formula  space group  method  remark  result
orthorhombic Fe6NiRh4Ga  Pmmm, no. 47  r²SCAN  -  largest atomic magnetic moment 3.40 Bohr magnetons; spontaneous magnetization 1.70 T; absolute spin polarisation at the Fermi level 51 %; energy gain of the FM state over the most stable alternative spin configuration 43 meV per magnetic atom
monoclinic PtTi2Te4  P21/m, no. 11  r2SCAN+rVV10  the magnetic order is undecided  largest atomic magnetic moment 1.20 Bohr magnetons; spontaneous magnetization 0.13 T; absolute spin polarisation at the Fermi level 53 %; energy gain of the FM state over the most stable alternative spin configuration 0.0 meV per magnetic atom
Ti7Ge  P-6m2  r²SCAN  the magnetic order is undecided  largest atomic magnetic moment 0.76 Bohr magnetons; spontaneous magnetization 0.06 T; absolute spin polarisation at the Fermi level 7 %; energy gain of the FM state over the most stable alternative spin configuration 0.0 meV per magnetic atom
cubic ScFe  Pm-3m, no. 221  r²SCAN  -  largest atomic magnetic moment 2.68 Bohr magnetons; spontaneous magnetization 0.51 T; absolute spin polarisation at the Fermi level 64 %; energy gain of the FM state over the most stable alternative spin configuration 19.3 meV per magnetic atom
monoclinic Ti3CrCo4Si4  Pm, no. 6  r²SCAN  -  largest atomic magnetic moment 2.69 Bohr magnetons; spontaneous magnetization 0.00 T; absolute spin polarisation at the Fermi level 95 %; energy gain of the FM state over the most stable alternative spin configuration 9 meV per magnetic atom
monoclinic FeGa2Te5  P21/c, no. 14  r2SCAN+rVV10  -  largest atomic magnetic moment 2.74 Bohr magnetons; spontaneous magnetization 0.00 T; absolute spin polarisation at the Fermi level 0.00 %; energy gain of the FM state over the most stable alternative spin configuration -88 meV per magnetic atom
LiCa6Ni3O12  R-3  r²SCAN  -  largest atomic magnetic moment 1.88 Bohr magnetons; spontaneous magnetization 0.00 T; energy gain of the FM state over the most stable alternative spin configuration -4 meV per magnetic atom
orthorhombic LaV3SiBi  Pmmn, no. 59  r²SCAN  the magnetic order is undecided  largest atomic magnetic moment 1.68 Bohr magnetons; spontaneous magnetization 0.00 T; absolute spin polarisation at the Fermi level 0.00 %; energy gain of the FM state over the most stable alternative spin configuration -1 meV per magnetic atom
Mg3IrO6  Ia-3  HSE06  -  largest atomic magnetic moment 1.26 Bohr magnetons; spontaneous magnetization 0.00 T; energy gain of the FM state over the most stable alternative spin configuration -37 meV per magnetic atom
LuCuO3  Pnma  r2SCAN+U  -  largest atomic magnetic moment 0.86 Bohr magnetons; spontaneous magnetization 0.00 T; energy gain of the FM state over the most stable alternative spin configuration -262.2 meV per magnetic atom
MnGeTe2  Pmn21  r2SCAN+rVV10  -  largest atomic magnetic moment 4.15 Bohr magnetons; spontaneous magnetization 0.00 T; energy gain of the FM state over the most stable alternative spin configuration -388 meV per magnetic atom
rhombohedral Ba2Ag4O3  R-3m, no. 166  r²SCAN  the magnetic order is undecided  largest atomic magnetic moment 0.45 Bohr magnetons; spontaneous magnetization 0.03 T; absolute spin polarisation at the Fermi level 78 %; energy gain of the FM state over the most stable alternative spin configuration 0.0 meV per magnetic atom
orthorhombic Ti2AuGa  Pmm2, no. 25  r²SCAN  the magnetic order is undecided  largest atomic magnetic moment 0.98 Bohr magnetons; spontaneous magnetization 0.00 T; absolute spin polarisation at the Fermi level 0.00 %; energy gain of the FM state over the most stable alternative spin configuration -4 meV per magnetic atom
orthorhombic Li2NiMn2AlO8  P212121, no. 19  r2SCAN+U  -  largest atomic magnetic moment 2.65 Bohr magnetons; spontaneous magnetization 0.00 T; energy gain of the FM state over the most stable alternative spin configuration -11 meV per magnetic atom
orthorhombic Fe2Ga2Te5  Cmcm, no. 63  r2SCAN+rVV10  -  largest atomic magnetic moment 3.16 Bohr magnetons; spontaneous magnetization 0.00 T; absolute spin polarisation at the Fermi level 0.00 %
rhombohedral Fe2PdAg  R-3m, no. 166  r²SCAN  the magnetic order is undecided  largest atomic magnetic moment 3.17 Bohr magnetons; spontaneous magnetization 1.25 T; absolute spin polarisation at the Fermi level 42 %; energy gain of the FM state over the most stable alternative spin configuration 0.0 meV per magnetic atom
Fe7Sb10O18Br8  P-1  r2SCAN+U+rVV10  the magnetic order is undecided  largest atomic magnetic moment 3.43 Bohr magnetons; spontaneous magnetization 0.17 T; energy gain of the FM state over the most stable alternative spin configuration -3 meV per magnetic atom
Fe3GaAs2  R-3m  r²SCAN  the magnetic order is undecided  largest atomic magnetic moment 2.92 Bohr magnetons; spontaneous magnetization 0.99 T; absolute spin polarisation at the Fermi level 27 %
orthorhombic CuIn2GeO6  Ibca, no. 73  r²SCAN  -  largest atomic magnetic moment 0.67 Bohr magnetons; spontaneous magnetization 0.00 T; energy gain of the FM state over the most stable alternative spin configuration -4 meV per magnetic atom
Cu3NiS5  Cmcm  r2SCAN+rVV10  -  largest atomic magnetic moment 1.18 Bohr magnetons; spontaneous magnetization 0.00 T; absolute spin polarisation at the Fermi level 0.00 %; energy gain of the FM state over the most stable alternative spin configuration -43.4 meV per magnetic atom
Ni2Te3O8  C2/c  r2SCAN+U  -  largest atomic magnetic moment 1.70 Bohr magnetons; spontaneous magnetization 0.00 T; energy gain of the FM state over the most stable alternative spin configuration -8 meV per magnetic atom
monoclinic Y6CN2  C2/m, no. 12  r2SCAN+rVV10  -  largest atomic magnetic moment 0.13 Bohr magnetons; spontaneous magnetization 0.00 T; absolute spin polarisation at the Fermi level 0.00 %
triclinic LiY2Cr3O6(CO3)2  P-1, no. 2  r²SCAN  the magnetic order is undecided  largest atomic magnetic moment 2.37 Bohr magnetons; spontaneous magnetization 0.00 T; energy gain of the FM state over the most stable alternative spin configuration -86 meV per magnetic atom
orthorhombic Ti3Nb2Sb  C222, no. 21  r²SCAN  the magnetic order is undecided  largest atomic magnetic moment 0.73 Bohr magnetons; spontaneous magnetization 0.00 T; absolute spin polarisation at the Fermi level 0.00 %; energy gain of the FM state over the most stable alternative spin configuration -3 meV per magnetic atom
CuHfF2  P-4  r²SCAN  the magnetic order is undecided  largest atomic magnetic moment 0.26 Bohr magnetons; spontaneous magnetization 0.04 T; absolute spin polarisation at the Fermi level 13 %
monoclinic CsLiMg3Co8Si16O40F8  C2, no. 5  r2SCAN+U+rVV10  the magnetic order is undecided  largest atomic magnetic moment 2.63 Bohr magnetons; spontaneous magnetization 0.29 T; energy gain of the FM state over the most stable alternative spin configuration 0.0 meV per magnetic atom
CuCrO4  C2/c  r2SCAN+U  -  largest atomic magnetic moment 0.70 Bohr magnetons; spontaneous magnetization 0.00 T; energy gain of the FM state over the most stable alternative spin configuration -9 meV per magnetic atom
monoclinic CoCrZrO5  Cc, no. 9  r2SCAN+U  -  largest atomic magnetic moment 2.54 Bohr magnetons; spontaneous magnetization 0.66 T
rhombohedral TiSnO2  R-3m, no. 166  r2SCAN+U+rVV10  -  largest atomic magnetic moment 0.32 Bohr magnetons; spontaneous magnetization 0.08 T; absolute spin polarisation at the Fermi level 83 %; energy gain of the FM state over the most stable alternative spin configuration 6 meV per magnetic atom
monoclinic Y2Mn3P4  C2/m, no. 12  r2SCAN+rVV10  -  largest atomic magnetic moment 3.82 Bohr magnetons; spontaneous magnetization 0.00 T; absolute spin polarisation at the Fermi level 0.00 %
Fe5CoPt2  R-3m  r²SCAN  -  largest atomic magnetic moment 3.20 Bohr magnetons; spontaneous magnetization 2.04 T; absolute spin polarisation at the Fermi level 62 %; energy gain of the FM state over the most stable alternative spin configuration 118.5 meV per magnetic atom
tetragonal Sr2FeAuS4  P42/mmc, no. 131  r²SCAN  -  largest atomic magnetic moment 3.49 Bohr magnetons; spontaneous magnetization 0.00 T; energy gain of the FM state over the most stable alternative spin configuration -377 meV per magnetic atom